[AM05] magnesium orthostannate in P-3m1, #164: calculated bandgap = 2.15 eV
[SevenNet-0 (machine-learned potential)] Mg5InSi in P4/mmm: bulk modulus B0 = 41 GPa
[evGW@r2SCAN] AgCu3Cl4 in I-42m, #121, under biaxial strain of +0.8% in the (001) plane: calculated bandgap = 2.22 eV
[PBEsol] ZnCoBa2N in P4/mmm, #123: formation enthalpy = -0.34 eV/atom